Computed values

With r2SCAN meta-GGA, we obtain for the (100) tetragonal CaMg$_{4}$Au$_{2}$ surface (P4$_{2}$/mnm) a surface energy per unit area of 0.84 J m⁻².
Calculations on tetragonal Sc$_{2}$BiSe (I4$_{1}$/amd) with r2SCAN meta-GGA yield a ΔH$_{f}$ of -1.27 eV per atom.